First-principles data

formula; case; theory; remark; result
pristine W(110); "reaction MoF6 → MoF5* + F* at a full inhibitor layer of acetic acid (bound by AcOH → C2H3O2* + ½ H2; 7.4 per nm²), 1.48 nm² supercell, gas pressure 10 Pa"; transition-state theory on optB88-vdW//r²SCAN+rVV10; "not checked against measurements; a higher saddle may lie on the way; each molecule is taken to wait as the bound ion; the adsorbed precursor is ionized, so this holds only at about one per cell; the inhibitors move aside, over an unknown barrier; with estimated vibrations"; log10 k_fwd (k_fwd in s⁻¹, adsorbed reactant) at 400 °C -17.2
Si0.5Ge0.5(100)(2×1) at 1 ML H coverage (one H on each dimer atom); reaction Si-H* + Ge2H6 → Si-GeH2(GeH3)* + H2, 1.22 nm² supercell, gas pressure 10 Pa; transition-state theory on optB88-vdW//r²SCAN+rVV10; "r2SCAN+rVV10 missed its lab check on sticking probabilities; one random arrangement of the alloy; with estimated vibrations"; log10 k_fwd (k_fwd in s⁻¹, adsorbed reactant) at 250 °C -6.2
amorphous Ta2O5 surface with an OH density of 4.7 nm⁻²; "reaction [C4H9S]* + Ru(tmm)(CO)3 → [C4H9S]Ru(tmm)(CO)2* + CO (Ru(tmm)(CO)3 = tricarbonyl(trimethylenemethane)ruthenium) at a full inhibitor layer of butanethiol (bound by BuSH + OH* → C4H9S* + H2O; 3.1 per nm²), less one molecule per cell,, 1.27 nm² supercell, gas pressure 10 Pa"; transition-state theory on HSE06-D3(BJ)//r²SCAN+rVV10; "not checked against measurements; an unconfirmed saddle; one patch of a glass that a learned potential made; the slab has a lower form; with estimated vibrations"; log10 k_fwd (k_fwd in s⁻¹, adsorbed reactant) at 250 °C -8.0
amorphous SiO2 surface with an OH density of 4.1 nm⁻²; "reaction O-[C4H12NSi]* + Hf(MeCp)2Me2 → O-Hf(MeCp)2Me* + [C4H12NSi]Me (Hf(MeCp)2Me2 = dimethylbis(methylcyclopentadienyl)hafnium) at a full inhibitor layer of bis(dimethylamino)dimethylsilane (bound by SiMe2(NMe2)2 + H* → SiC4H12N* + C2H7N; 2.1 per nm²), less one molecule per cell,, 1.45 nm² supercell, gas pressure 10 Pa"; transition-state theory on ωB97M-V//r²SCAN+rVV10; "not checked against measurements; a higher saddle may lie on the way; from a constrained structure, not a true saddle; one patch of a glass that a learned potential made; the reference layer relaxed to a lower form; the slab has a lower form; the true top may be higher; with estimated vibrations"; log10 k_fwd (k_fwd in s⁻¹, adsorbed reactant) at 250 °C -16.1
non-crystalline Si3N4 with 4.3 surface NH2 and 4.3 surface NH per square nanometer; "reaction [C2H3O2]* + Hf(NO3)4 → NO3* + [C2H3O2]Hf(NO3)3 at a full inhibitor layer of acetic acid (bound by AcOH + NH2* → C2H3O2* + NH3; 4.3 per nm²), less one molecule per cell,, 1.16 nm² supercell, gas pressure 10 Pa"; transition-state theory on rev-vdW-DF2//r²SCAN+rVV10; "not checked against measurements; from a constrained structure, not a true saddle; its edge-sharing tetrahedra may be unusually reactive; one patch of a glass that a learned potential made; the slab has a lower form; with estimated vibrations"; log10 k_fwd (k_fwd in s⁻¹, adsorbed reactant) at 250 °C -6.8
pristine Mo(110); "reaction [C5H14NSi]* + Mo(NMe2)4 → NMe2* + [C5H14NSi]Mo(NMe2)3* (Mo(NMe2)4 = tetrakis(dimethylamido)molybdenum) at a full inhibitor layer of (dimethylamino)trimethylsilane (bound by SiMe3(NMe2) → SiC5H14N* + ½ H2; 2.0 per nm²), 1.54 nm² supercell, gas pressure 10 Pa"; transition-state theory on optB88-vdW//r²SCAN+rVV10; "not checked against measurements; an unconfirmed saddle; with estimated vibrations"; log10 k_fwd (k_fwd in s⁻¹, adsorbed reactant) at 250 °C -9.4
amorphous HfO2 with 6.7 OH per nm²; "reaction Hf(NEtMe)4 → HfC12H32N4(H)* (in which the surface's O-H bond parts, with what it took from the surface in brackets; Hf(NEtMe)4 = tetrakis(ethylmethylamido)hafnium) at a full inhibitor layer of butylphosphonic acid (bound by BuPO3H2 + OH* → PC4H10O3* + H2O; 3.3 per nm²), 1.19 nm² cell, gas at 10 Pa"; transition-state theory on HSE06-D3(BJ)//r²SCAN+rVV10; "not checked against measurements; an unconfirmed saddle; one patch of a glass that a learned potential made; with estimated vibrations"; log10 k_fwd (k_fwd in s⁻¹, adsorbed reactant) at 250 °C -7.2
amorphous Al2O3 with 7.2 OH per nm²; "reaction [C2H2N3]* + Mo(CO)6 → [C2H2N3]Mo(CO)5* + CO at a full inhibitor layer of 1,2,4-triazole (bound by triazole + OH* → C2H2N3* + H2O; 2.7 per nm²), less one molecule per cell,, 1.11 nm² cell, gas at 10 Pa"; transition-state theory on ωB97M-V//r²SCAN+rVV10; "not checked against measurements; an unconfirmed saddle; one patch of a glass that a learned potential made; the slab has a lower form; with estimated vibrations"; log10 k_fwd (k_fwd in s⁻¹, adsorbed reactant) at 250 °C -1.1
pristine Ru(0001); "reaction Hf(MeCp)2Me(OMe) → Hf(MeCp)2(OMe)* + Me* (Hf(MeCp)2Me(OMe) = methoxo(methyl)bis(methylcyclopentadienyl)hafnium) at a full inhibitor layer of 3-hexyne (bound by hexyne → C6H9* + ½ H2; 3.2 per nm²), 1.57 nm² supercell, gas pressure 10 Pa"; transition-state theory on rev-vdW-DF2//r²SCAN+rVV10; "not checked against measurements; an unconfirmed saddle; with estimated vibrations"; log10 k_fwd (k_fwd in s⁻¹, adsorbed reactant) at 250 °C -12.8
TiN (100), bare; "reaction PhNMe2 → C8H10N* + H* (by C-H scission, with the H going to the surface's N; PhNMe2 = N,N-dimethylaniline), 1.16 nm² supercell, gas pressure 10 Pa"; transition-state theory on optB88-vdW//r²SCAN+rVV10; "r2SCAN+rVV10 missed its lab check on sticking probabilities; with estimated vibrations"; log10 k_fwd (k_fwd in s⁻¹, adsorbed reactant) at 250 °C -0.5
bare Cu(111); "reaction Ru(tmm)(CO)3 → Ru(CO)3* + tmm* (Ru(tmm)(CO)3 = tricarbonyl(trimethylenemethane)ruthenium) at a full inhibitor layer of benzotriazole (bound by benzotriazole → C6H4N3* + ½ H2; 4.7 per nm²), 1.48 nm² cell, gas at 10 Pa"; transition-state theory on optB88-vdW//r²SCAN+rVV10; "not checked against measurements; a surface atom is drawn up, over an unknown barrier; from a constrained structure, not a true saddle; its electronic state is in doubt; with estimated vibrations"; log10 k_fwd (k_fwd in s⁻¹, adsorbed reactant) at 250 °C -20.2
amorphous TiO2 surface with an OH density of 4.1 nm⁻²; "reaction [C5H7O2]* + HfCl4 → Cl* + [C5H7O2]HfCl3* at a full inhibitor layer of acetylacetone (enol) (bound by Hacac + OH* → C5H7O2* + H2O; 2.0 per nm²), less one molecule per cell,, 1.46 nm² supercell, gas pressure 10 Pa"; transition-state theory on HSE06-D3(BJ)//r²SCAN+rVV10; "not checked against measurements; from a constrained structure, not a true saddle; one patch of a glass that a learned potential made; with estimated vibrations"; log10 k_fwd (k_fwd in s⁻¹, adsorbed reactant) at 250 °C 6.9
AlN(0001), with NH2 on three in four of the top Al atoms and NH3 on the rest; reaction N-H* + Ru(cymene)(chd) → N-Ru(chd)(cymene·H)* (Ru(cymene)(chd) = (1,3-cyclohexadiene)(p-cymene)ruthenium), 1.00 nm² cell, gas at 10 Pa; transition-state theory on HSE06-D3(BJ)//r²SCAN+rVV10; "r2SCAN+rVV10 missed its lab check on sticking probabilities; a lower path may exist; crowded by its periodic images; the polar slab has an unscreened field; with estimated vibrations"; log10 k_fwd (k_fwd in s⁻¹, adsorbed reactant) at 250 °C -14.7
native copper oxide modeled as Cu2O(100) with 5.6 bridging OH nm⁻²; "reaction [C4H9O3P]H* + MoCl5 → [C4H9O3P]MoCl4* + HCl at a full inhibitor layer of butylphosphonic acid (bound by BuPO3H2 + OH* → PC4H10O3* + H2O; 5.6 per nm²), less one molecule per cell,, 1.43 nm² supercell, gas pressure 10 Pa"; transition-state theory on HSE06-D3(BJ)//r²SCAN+rVV10; "not checked against measurements; from a constrained structure, not a true saddle; its electronic state is in doubt; the adsorbed precursor is ionized, so this holds only at about one per cell; the reference layer relaxed to a lower form; the true top may be higher; with estimated vibrations"; log10 k_fwd (k_fwd in s⁻¹, adsorbed reactant) at 400 °C 0.6
native oxide of molybdenum, modeled as amorphous MoO3 with 4.1 OH per nm²; "reaction O-H* + Ru(tmm)(CO)3 → O-Ru(CO)3(tmm·H)* (Ru(tmm)(CO)3 = tricarbonyl(trimethylenemethane)ruthenium) at a full inhibitor layer of 3-hexyne (bound by hexyne + H* → C6H11*; 2.7 per nm²), 1.46 nm² supercell, gas pressure 10 Pa"; transition-state theory on HSE06-D3(BJ)//r²SCAN+rVV10; "not checked against measurements; a structure isn't fully relaxed; from a constrained structure, not a true saddle; one patch of a glass that a learned potential made; with estimated vibrations"; log10 k_fwd (k_fwd in s⁻¹, adsorbed reactant) at 250 °C -4.6
pristine Rh(111); reaction aniline → C6H6N* + H* (by C-H scission), 0.99 nm² supercell, gas pressure 10 Pa; transition-state theory on rev-vdW-DF2//r²SCAN+rVV10; "this method missed its lab check on sticking probabilities; its electronic state is in doubt; r2SCAN+rVV10's magnetism here may be an artefact; with estimated vibrations"; log10 k_fwd (k_fwd in s⁻¹, adsorbed reactant) at 250 °C 3.5